Computed values

DFT-PBEsol gives a neutral vacancy on the Si sublattice (site 1 of 2) in SnGe11Si2 (Cm) (42-atom cell) (remark: doubtful: the moment doesn't fit the electron count, so bands are partly filled on this k-mesh) a net spin magnetisation per cell of 0.601 Bohr magnetons and a largest on-site spin moment of 0.066 Bohr magnetons.
DFT-r2SCAN predicts that HfZrTiPtAu2Al3 (Pm) has an atomic volume of 18 Å³/atom.